First-principles data

Formula; Space group; Method; Remark; Result
CuPt-ordered In2PAs; R3m; GGA-PBEsol; -; "D_calc 5.230 g cm⁻³; average distance from each atom to its closest neighbor 2.566 Å; length of lattice vector a 4.223 Å; c-axis length 20.70 Å; minimum In–neighbor distance d_min 2.545 Å"
rock-salt HfN; -; r²SCAN; without LO-TO splitting; highest phonon wavenumber at q = 0 (without LO–TO splitting) 500 1/cm